1. Si dangling bond (backed by two C and one N) with an added S near the nitrided SiO₂/4H-SiC(112̄0) interface, d = 0.7 Å into 4H-SiC from interface 2: TASK (remark: one site in one model; one charge is only metastable; a lower structure may be missing; the same calculation in HSE06 missed its lab check) (+1/0) charge transition level above the VBM of 4H-SiC -0.55 eV